With r2SCAN+rVV10 with HSE06 band edges, we obtain for the Sr3P2O8(01-12)/InGaSb2(100) [zincblende (110)] heterojunction, coincidence cell 2 a valence band offset of the film with respect to the substrate of -3.16 eV and a conduction band offset of the film with respect to the substrate of 4.27 eV. With r2SCAN+rVV10 with HSE06 band edges, we obtain for the RbTbS2(0001)/GaAs(111)B heterojunction (remark: 4f levels left out) a valence band offset of the film with respect to the substrate of -2.13 eV and a conduction band offset of the film with respect to the substrate of -0.314 eV. Calculations on I4/mmm Ca4P2O(001) on P63/mmc MoS2(0001) with r2SCAN+rVV10 with HSE06 band edges yield a valence band offset of the film with respect to the substrate of 0.487 eV and a conduction band offset of the film with respect to the substrate of 1.08 eV. With r2SCAN+rVV10 with HSE06 band edges, we obtain for the Ca3BN3(110)/CaMoO4(001) heterojunction a valence band offset of the film with respect to the substrate of 4.05 eV and a conduction band offset of the film with respect to the substrate of 0.525 eV.